Simulation summary

Crystal; Case; Functional; Remark; Result
dissociation of adsorbed Ti(NH3)Cl2 into adsorbed Ti(NH3)Cl and Cl on the N/Ti-terminated TiN(100) surface; -; harmonic transition-state theory on optB88-vdW//rev-vdW-DF2; "the same calculation in rev-vdW-DF2 missed its lab check on barriers; a lower minimum than the products' lies just after the saddle"; log10 kb (s⁻¹ per site, unit coverages) at 300 °C 13.0
Rh(111): AlH2(N(CH3)3)* -> AlH(N(CH3)3)* + H*; -; harmonic transition-state theory on rev-vdW-DF2; this method missed its lab check on barriers; log10 kb (s⁻¹ per site, unit coverages) at 300 °C 12.3
Ti(C2H4)(CH3)Cl2* → Ti(CH3)Cl2* + C2H4* on Al-terminated Al3Ti(110); -; harmonic transition-state theory on r²SCAN+rVV10//rev-vdW-DF2; "the same calculation in rev-vdW-DF2 missed its lab check on barriers; may include the slab's own magnetism"; log10 kb (s⁻¹ per site, unit coverages) at 300 °C 10.9
decomposition AlH2I* → AlH2* + I* over Al-terminated γ-TiAl(110); -; harmonic transition-state theory on rev-vdW-DF2; this method missed its lab check on barriers; "log10 kb (s⁻¹ per site, unit coverages) at 300 °C 11.8; reactive sticking coefficient at 300 °C (log10) 0.0"
reaction Cu(hfac)(cod)* → Cu(CF3C(O)CC(CF3)O)(cod)* + H* on Cu(111); cod: 1,5-cyclooctadiene, hfac: hexafluoroacetylacetonate; harmonic transition-state theory on RPBE//rev-vdW-DF2; only an estimate, as no saddle converged; "log10 kb (s⁻¹ per site, unit coverages) at 300 °C 4.7; reactive sticking coefficient at 300 °C (log10) -28.7"
dissociation of adsorbed SiHCl3 into adsorbed SiCl3 and H on the Co/Si-terminated CoSi(100) surface; -; harmonic transition-state theory on r²SCAN+rVV10//rev-vdW-DF2; "the same calculation in rev-vdW-DF2 missed its lab check on barriers; it probably has a faster way to split; an earlier saddle may be higher; the slab's lower magnetic state isn't used; further bonds break past the saddle"; "log10 kb (s⁻¹ per site, unit coverages) at 300 °C 8.5; reactive sticking coefficient at 300 °C (log10) 0.0"
cyclo[CH(SiH3)CHCHCHCH]* → cyclo[CH(SiH2)CHCHCHCH]* + H* on Si-terminated tetragonal MoSi2(112); -; harmonic transition-state theory on r²SCAN+rVV10//rev-vdW-DF2; "the same calculation in rev-vdW-DF2 missed its lab check on barriers; the surface itself rearranges"; log10 kb (s⁻¹ per site, unit coverages) at 300 °C -4.9
surface step AlH(CH3)2Cl* + RhCl2* → Al(CH3)2Cl* + RhHCl2* on the Al/Rh-terminated (110) face of RhAl; -; harmonic transition-state theory on rev-vdW-DF2; "this method missed its lab check on barriers; close to its periodic image, so may depend on the cell's size; only an estimate, as no saddle converged; further bonds break past the saddle"; log10 kb (s⁻¹ per site, unit coverages) at 300 °C 9.5
H2O2* → 2 OH* on Mo(110); -; harmonic transition-state theory on RPBE//rev-vdW-DF2; "no saddle, as the path falls straight to the products; a reactant or product has no intact minimum"; log10 kb (s⁻¹ per site, unit coverages) at 300 °C -21.8
WBr5* + SiCl3* -> WBr4* + SiBrCl3* on Si-terminated tetragonal WSi2 (112); -; harmonic transition-state theory on RPBE//rev-vdW-DF2; "the surface itself rearranges; further bonds break past the saddle"; log10 kb (s⁻¹ per site, unit coverages) at 300 °C 1.6
Al(C2H5)3F(ads) → Al(C2H5)2F(ads) + C2H5(ads) on mixed-terminated (Al/Ir) IrAl(110); -; harmonic transition-state theory on r²SCAN+rVV10//rev-vdW-DF2; the same calculation in rev-vdW-DF2 missed its lab check on barriers; log10 kb (s⁻¹ per site, unit coverages) at 300 °C 5.0
the reaction Al(C2H5)2* + RuCl4* → Al(C2H5)2Cl* + RuCl3* on Al-terminated RuAl(100); -; harmonic transition-state theory on RPBE//rev-vdW-DF2; a bond is so stretched that an adsorbate may be little more than its pieces; log10 kb (s⁻¹ per site, unit coverages) at 300 °C 1.5
CH3CH2CH3(a) → CH3CH2CH2(a) + H(a) on the Ir(111) facet; -; harmonic transition-state theory on RPBE//rev-vdW-DF2; -; "log10 kb (s⁻¹ per site, unit coverages) at 300 °C 7.7; reactive sticking coefficient at 300 °C (log10) -12.4"
dissociation of adsorbed CH3CH(CH3)NC(CH2)NC(CH3)CH3 into adsorbed CH3CH(CH2)NC(CH2)NC(CH3)CH3 and H on the Ni/Si-terminated NiSi(111) surface; -; harmonic transition-state theory on r²SCAN+rVV10//rev-vdW-DF2; "the same calculation in rev-vdW-DF2 missed its lab check on barriers; the surface itself rearranges"; log10 kb (s⁻¹ per site, unit coverages) at 300 °C -11.4
the reaction SiCl3OC(CH3)(CHC(CH3)(O))* → acac* + SiCl3* on Si-terminated PtSi(011) (axes b < a < c); acac: acetylacetonate; harmonic transition-state theory on RPBE//rev-vdW-DF2; only an estimate, as no saddle converged; "log10 kb (s⁻¹ per site, unit coverages) at 300 °C -3.7; reactive sticking coefficient at 300 °C (log10) -9.3"
surface step AlI2* + NiCl2* → AlClI2* + NiCl* on the Al/Ni-terminated (110) face of NiAl; -; harmonic transition-state theory on rev-vdW-DF2; "this method missed its lab check on barriers; a pose with a barely broken bond is lower; further bonds break past the saddle"; log10 kb (s⁻¹ per site, unit coverages) at 300 °C 8.5
reaction Ru(EtCp)(dmpd)* → Ru(cyclo[C(CHCH3)CHCHCHCH])(dmpd)* + H* on Ru(10-11); dmpd: 2,4-dimethylpentadienyl; harmonic transition-state theory on RPBE//rev-vdW-DF2; close to its periodic image, so may depend on the cell's size; log10 kb (s⁻¹ per site, unit coverages) at 300 °C -5.5
reaction Al(CH3CH(CH2)CH3)(Cp)* → Al(Cp)* + CH3CH(CH2)CH3* on Al-terminated θ-CuAl2(001); -; harmonic transition-state theory on optB88-vdW//rev-vdW-DF2; "the same calculation in rev-vdW-DF2 missed its lab check on barriers; the path may not begin at the reactant's pose"; log10 kb (s⁻¹ per site, unit coverages) at 300 °C 9.5
reaction NbCp(CO)3* → NbCp(CO)2* + CO* on Si-terminated NbSi2(10-12); -; harmonic transition-state theory on RPBE//rev-vdW-DF2; "the barrier may be too low, as DFT didn't follow the whole path; the barrier may be far too high, as the path may not begin at the reactant's lowest pose; an earlier saddle may be higher"; log10 kb (s⁻¹ per site, unit coverages) at 300 °C 6.2
iodine transfer from adsorbed SiBrI3 to the Si-terminated TiSi(210) surface (b < c < a setting) to form adsorbed SiBrI2; -; harmonic transition-state theory on RPBE//rev-vdW-DF2; "it probably has a faster way to split; further bonds break past the saddle"; "log10 kb (s⁻¹ per site, unit coverages) at 300 °C 5.0; reactive sticking coefficient at 300 °C (log10) -0.1"
*Mo(CO)4 → *Mo(CO)3 + *CO on β-Mo2N(001) (Mo/N-terminated); -; harmonic transition-state theory on RPBE//rev-vdW-DF2; the saddle has no imaginary mode on a rigid slab; log10 kb (s⁻¹ per site, unit coverages) at 300 °C 10.1
reaction TiCpCl* → TiCl* + (Cp)* on Si-terminated C54-TiSi2(111); -; harmonic transition-state theory on rev-vdW-DF2; "this method missed its lab check on barriers; the surface itself rearranges; the saddle is mainly another motion than the bond's breaking"; log10 kb (s⁻¹ per site, unit coverages) at 300 °C 8.2
the reaction HBr* → Br* + H* on Al-terminated Al3Ta(110); -; harmonic transition-state theory on r²SCAN+rVV10//rev-vdW-DF2; "the same calculation in rev-vdW-DF2 missed its lab check on barriers; a lower minimum than the products' lies just after the saddle"; log10 kb (s⁻¹ per site, unit coverages) at 300 °C 0.8
dissociative splitting of I2(ads) to 2 I(ads) over Si-terminated TaSi2 (10-12); -; harmonic transition-state theory on r²SCAN+rVV10//rev-vdW-DF2; "the same calculation in rev-vdW-DF2 missed its lab check on barriers; the surface itself rearranges; the saddle is mainly another motion than the bond's breaking"; log10 kb (s⁻¹ per site, unit coverages) at 300 °C -12.1